First-principles data

trigonal Nb8TaC3P5SBr [P3m1] by r2SCAN+D4 => D_calc 7.09 g/cm³, E_hull (compound itself excluded from the hull) 44 meV/atom, DOS at the Fermi level 0.29 per eV per atom
monoclinic Mg20Sb13 [C2/m] by r2SCAN+rVV10 (remark: the magnetic order is undecided) => largest site-resolved magnetic moment 0.09 Bohr magnetons, magnetization 0.01 T, magnitude of the spin polarization at the Fermi level 14 %